* rhombohedral NbTi3C4 (space group R-3m): r²SCAN+rVV10 bulk modulus 279 GPa
* rhombohedral InGeSe3 (space group R-3): r²SCAN+rVV10 bulk modulus 32 GPa
* antiperovskite IrMn3N: DFT-r2SCAN bulk modulus 175 GPa
* orthorhombic BeZr3O (space group Cmcm): DFT-r2SCAN bulk modulus 140 GPa
* tetragonal ordered AgIn0.5Ga0.5Se2 (space group I-4): DFT-r2SCAN bulk modulus 54 GPa
* monoclinic TaTiLuO6 (space group P21/c): DFT-r2SCAN bulk modulus 167 GPa
* ThGeS (space group I4/mmm): DFT-r2SCAN bulk modulus 105 GPa
* Ca2NiTeO6 (space group P21/c): r²SCAN+U bulk modulus 151 GPa
* triclinic RuSi4P4 (space group P1): DFT-r2SCAN bulk modulus 128 GPa
* orthorhombic Ta2CaB6 (space group Immm): DFT-r2SCAN bulk modulus 208 GPa
* tetragonal Ga2CaGeN4 (space group I-42m): DFT-r2SCAN bulk modulus 153 GPa
* Zr2SnN (space group P63/mmc): DFT-r2SCAN bulk modulus 148 GPa